First-principles data

a-HfO$_2$ functionalized with OH at 6.7 groups/nm², N atom (in C11H24HfN3; bonded to H, 2 C and Hf; donating an H bond to O) of reacted HfCp(NMe2)3 (split into C9H17HfN2 (on O) and C2H7N (with H from the slab, with no bond to the surface)), coverage 0.84 × 10¹⁴ cm⁻²; PBEsol ΔSCF on r2SCAN+rVV10 geometries (remark: not checked against measurements; one small patch, and a learned potential made the glass; other products may be lower); core-level N 1s binding-energy shift (relative to N bonded to 2 C and Hf in gaseous HfCp(NMe2)3, a mean over 3 such atoms): 0.40 eV